| Compound | Case | Functional | Remark | Result |
|---|---|---|---|---|
| gaseous AsMe2(OtBu) | name: (tert-butoxy)dimethylarsine | binary-encounter-Bethe (BEB) theory on Hartree-Fock orbitals with an ωB97M-V threshold | not checked against measurements | k_iz (Maxwellian, T_e = 2 eV) 5.3e-16 m³/s; k_iz (Maxwellian, T_e = 3 eV) 4e-15 m³/s; k_iz (Maxwellian, T_e = 5 eV) 2.6e-14 m³/s; k_iz (Maxwellian, T_e = 10 eV) 1.4e-13 m³/s |
| decomposition of surface-bound CCHCHCC to surface-bound CHCC and CHC on silicon-terminated Mo5Si3(110) | - | harmonic transition-state theory on optB88-vdW//rev-vdW-DF2 | the same calculation in rev-vdW-DF2 missed its lab check on barriers | log10 k_f(200 °C) in s⁻¹ -6.5; log10 k_f(300 °C) in s⁻¹ -3.0; log10 k_f(400 °C) in s⁻¹ -0.6; base-10 logarithm of the per-site reverse rate constant in s⁻¹ at 300 °C and unit coverages 1.7 |
| amorphous Ga-Zn-O with Ga:Zn = 5:1 | O atom (of a hydroxyl; neighbours Ga at 1.96 Å (which has 5 O), Ga at 1.97 Å (5 O); H at 1.005 Å; 1.01 Å from the defect) at interstitial H (charge +1; as a hydroxyl; nearest metals Ga at 2.3 Å, Ga at 2.4 Å, Ga at 2.5 Å, Ga at 2.6 Å and Ga at 3.4 Å) | HSE06 on r2SCAN geometries | such values missed their lab check; a learned potential made the glass; includes a lasting rearrangement of the glass | ¹⁷O NMR quadrupolar coupling parameter C_Q 7.44 MHz; asymmetry parameter of the nuclear quadrupole interaction 0.12 |
| aqueous-phase scission of the silicon–germanium bond in Si(OH)F2-GeH3 (a molecular model for SiGe) by the F⁻ ion | 3 additional explicit water molecules, 1 M etchant, associative mechanism | ωB97M-V/SMD//B3LYP-D4 | this method missed its lab check | ΔE_el of INT3 relative to the separated reactants, bond broken and new group on the center -24.6 kJ/mol; electronic energy ΔE of transition state 4 (H transfer) with respect to the free reactants -19.0 kJ/mol; E_elec(PC) rel. to isolated reactants -177.4 kJ/mol |
| amorphous In-Ga oxide (In:Ga = 1:1) | metal with the most spin at an O vacancy (charge +1) | HSE06 on r2SCAN geometries | not checked against measurements; a learned potential made the glass; this method's Ga and In couplings were 30 to 70% too small in two measured radicals; the isotropic part lacks core polarization; such forms are almost never the stable ones; some sites may ionize in a larger cell; some sites aren't minima in HSE06 | average ⁶⁹Ga A_iso over 15 sites where that is Ga 1758 MHz; lowest isotropic hyperfine coupling of gallium-69 over 15 sites where that is Ga 686 MHz; most positive signed A_iso of ⁶⁹Ga among 15 sites where that is Ga 3635 MHz; spread (1σ) of the ⁶⁹Ga Fermi contact coupling constant over 15 sites where that is Ga 801 MHz; isotropic ⁶⁹Ga hyperfine coupling (mean over the 12 sites where it's bonded to 3 O) 1842 MHz |
| amorphous indium gallium zinc oxide with an atomic ratio of In:Ga:Zn = 10:1:1 | O atom (neighbours In at 2.13 Å (which has 5 O), In at 2.14 Å (5 O), In at 2.29 Å (5 O), In at 2.29 Å (5 O); 2.79 Å from the defect) at an O vacancy (charge +2; the missing O was bonded to 3 In and 1 Zn; nearest metals In at 2.0 Å, Zn at 2.2 Å, In at 2.2 Å, In at 2.9 Å and Zn at 3.1 Å), 1 eV broadening, energies calibrated against the measured ZnO peak | r2SCAN with a full core hole | such values missed their lab check; a learned potential made the glass; includes a lasting rearrangement of the glass | oxygen K-edge photoabsorption onset (defined by σ reaching 0.25 Mb) 531.69 eV; intensity-weighted mean energy of the O K-edge absorption (528–548 eV) 538.13 eV; X-ray absorption peak energy E_p (O K edge, 1st of 2 peaks) 533.2 eV; O K-edge absorption peak energy (2nd of 2 peaks) 536.6 eV |
| bare Ru(0001) | band of the antisymmetric C-H stretch of CH3 bonded to Ga (4 modes per cell) at the reacting site after the step GaMe3 → GaMe2* + Me*, 1.0 nm² cell | rev-vdW-DF2 | not checked against measurements; the product may have lower forms | infrared band strength per cell for out-of-plane polarisation 3.0 km/mol |
| CHCHCCCHCHCCH on Rh(100) | - | RPBE//rev-vdW-DF2 | the same calculation in rev-vdW-DF2 missed its lab check | E_f (vs. CH4(g), H2(g)) 9.87 eV |
| α-gallium nitride | Mg-on-Ga substitution paired with a Zn-on-Ga substitution, charge -1, spin 1/2, about C1 symmetry, nucleus: Ga with 4 N at 1.94 to 1.96 Å, 4.86 Å from the atom with the most spin | DD-PBE0 on HSE06 geometries | - | e²qQ/h for ⁶⁹Ga -3.64 MHz; Voronoi atomic spin population ρ 0.004 electrons |
| Si(100)-(2×1), with one H on each dimer atom | etch step H2O2(g) → H2O (near the surface, with no covalent bond to it) + O (on the site's neighbour Si and the site's own Si), with the surface's Si-Si (the named bond) parted (the first reaction of H2O2 near the Si-Si back bond of (*Si)2(*SiH)Si(OH)), 1.18 nm² cell | r2SCAN+rVV10 | - | scissile O–O bond length in the transition-state geometry 1.72 Å; lower bound on the wavenumber of the unstable (imaginary) mode at the TS 355 cm⁻¹ |
| rock salt Al0.75Sc0.25N with C on 4.17% of the anion sites and O on 4.17% of the anion sites | 0 GPa, Al36Sc12C2N44O2 quasirandom supercell, single configuration | LDA | the same calculation in r2SCAN+rVV10 missed its lab check | energy referenced to the wurtzite polymorph 71.8 meV per formula unit |
| amorphous Ga-Zn oxide (Ga:Zn = 1:1) | Zn atom (bonded to 5 O; 2.71 Å from the defect) at interstitial H (charge -1; as H on metal; nearest metals Ga at 1.6 Å, Ga at 2.5 Å, Zn at 2.7 Å, Ga at 2.8 Å and Zn at 3.0 Å) | r²SCAN | not checked against measurements; a learned potential made the glass; usually not the lowest form at this charge; includes a lasting rearrangement of the glass; without the cell's charged background, about 0.2 eV higher per unit of positive charge; with the core hole its sign may differ | initial-state Zn 1s core-level shift (CLS) from the mean Zn binding energy in the defect-free film -0.53 eV; ΔE_B(Zn 1s, initial state) with respect to the same site in the defect-free cell -0.24 eV |